First-principles data

At the r2SCAN level, Heusler TiRu2Ga in Fm-3m shows a density of electronic states g(E) within roughly 0.2 eV on either side of the Fermi level of 0.823 states/eV per atom, a ⟨v_F⟩ of 3.459 10⁵ m/s, a G_VRH of 99.94 GPa, a Hill-averaged Young's modulus of 262.2 GPa, an elastic stiffness coefficient c11 of 345.4 GPa and an elastic stiffness coefficient c12 of 175.6 GPa.
According to r2SCAN, NiW8 in I4/mmm (cell parameters taken from TiW8) has a density of electronic states g(E) within roughly 0.2 eV on either side of the Fermi level of 0.706 states/eV per atom.